## Co diffusion along the Rh(111)/Ti-terminated TiN(111) coincidence interface, 16:13 coincidence cell, rotation angle 13.9°, TiN strained by -0.4% and -0.4%
RPBE results
remark: the same calculation in r2SCAN missed its lab check; an idealized interface
Em of the substitutional Co–Rh vacancy pair along [-101]: 1.59 eV
Em of the substitutional Co–Rh vacancy pair along [1-21]: 1.59 eV